Simulation summary

Mo2VN3 (Amm2, orthorhombic)
functional: AM05
density of electronic states g(E) within roughly 0.2 eV on either side of the Fermi level: 0.491 states/eV per atom

In3BN2P2 (P-4m2, tetragonal), (001) biaxial strain, ε = +0.75%
functional: r²SCAN+SOC
density of electronic states g(E) within roughly 0.2 eV on either side of the Fermi level: 0.086 states/eV per atom
ΔE vs. the undeformed cell: 0.908 meV per atom
mean in-plane stress σ∥ (positive = tensile): 1.169 GPa

SnSi3 (Pmma, orthorhombic), -1% [001] uniaxial strain
functional: DFT (r2SCAN)
density of electronic states g(E) within roughly 0.2 eV on either side of the Fermi level: 0.087 states/eV per atom
ΔE vs. the undeformed cell: 0.741 meV per atom
longitudinal stress in uniaxial tension (+) or compression (−): -1.019 GPa

La2Ni2Al (Immm, orthorhombic)
functional: DFT (r2SCAN)
density of electronic states g(E) within roughly 0.2 eV on either side of the Fermi level: 0.742 states/eV per atom

Zr2NiPb (P21/m, monoclinic), using the Zr2NiGe cell parameters
functional: DFT (r2SCAN)
density of electronic states g(E) within roughly 0.2 eV on either side of the Fermi level: 0.848 states/eV per atom

AgAuSn (I4mm, tetragonal)
functional: HISS
density of electronic states g(E) within roughly 0.2 eV on either side of the Fermi level: 0.240 states/eV per atom
Fermi velocity averaged over the Fermi surface: 12.26 10⁵ m/s

Rh5Zn (P4/mmm, tetragonal), (001) biaxial strain, ε = +2.4%
functional: DFT (r2SCAN)
density of electronic states g(E) within roughly 0.2 eV on either side of the Fermi level: 1.289 states/eV per atom
ΔE vs. the undeformed cell: 14.90 meV per atom
mean in-plane stress σ∥ (positive = tensile): 6.686 GPa

CoCu2In2 (P3m1, trigonal), pressurized to 16 GPa
functional: BLYP
density of electronic states g(E) within roughly 0.2 eV on either side of the Fermi level: 0.684 states/eV per atom
largest local spin magnetic moment μ_spin: 0.000 Bohr magnetons

InSnSb (P63mc), -1.2% uniaxial strain along [0001]
functional: mBEEF
remark: doubtful
density of electronic states g(E) within roughly 0.2 eV on either side of the Fermi level: 0.398 states/eV per atom

Ta3W2Mo (P2/m, monoclinic)
functional: r²SCAN+SOC
density of electronic states g(E) within roughly 0.2 eV on either side of the Fermi level: 0.728 states/eV per atom

CrGa2Se4 (P-3m1)
functional: DFT (PBEsol)
density of electronic states g(E) within roughly 0.2 eV on either side of the Fermi level: 0.416 states/eV per atom
near-EF spin polarization: 62.96 %
largest local spin magnetic moment μ_spin: 3.900 Bohr magnetons

NbRuAl2 (P4/mmm)
functional: DFT (LDA)
density of electronic states g(E) within roughly 0.2 eV on either side of the Fermi level: 0.570 states/eV per atom
Fermi velocity averaged over the Fermi surface: 4.138 10⁵ m/s

PTeSe (C2/m, monoclinic)
functional: DFT (r2SCAN)
density of electronic states g(E) within roughly 0.2 eV on either side of the Fermi level: 0.075 states/eV per atom

Pt2PdCu3 (P4/mmm, tetragonal)
functional: vdW-DF2
density of electronic states g(E) within roughly 0.2 eV on either side of the Fermi level: 0.795 states/eV per atom

Na3VH6 (R-3)
functional: DFT (LDA)
density of electronic states g(E) within roughly 0.2 eV on either side of the Fermi level: 0.701 states/eV per atom
near-EF spin polarization: 100 %
largest local spin magnetic moment μ_spin: 1.665 Bohr magnetons

HfWIn4 (F-43m)
functional: DFT (PBEsol)
density of electronic states g(E) within roughly 0.2 eV on either side of the Fermi level: 0.809 states/eV per atom